Computed values

formula & symmetry & case & functional & remark & result \\
\hline
h-BN & P63/mmc & O on N's site next to Si on B's site, at the measured lattice, charge -1, spin 1/2, about C1 symmetry & DD-PBE0 on HSE06 geometries & this charge is never the stable one & summed spin population Σρ(B) 0.30 electrons; summed spin population Σρ(N) 0.14 electrons; summed spin population Σρ(O) 0.08 electrons; summed spin population Σρ(Si) 0.49 electrons \\
beta-SiC & - & complex of nitrogen on the carbon site and boron on the carbon site, 3C stacking, Q = +1 e, electron spin 1/2, symmetry ≈ Cs & DD-PBE0 on HSE06 geometries & - & summed spin population Σρ(B) 0.30 electrons; summed spin population Σρ(C) 0.50 electrons; summed spin population Σρ(N) 0.00 electrons; summed spin population Σρ(Si) 0.20 electrons \\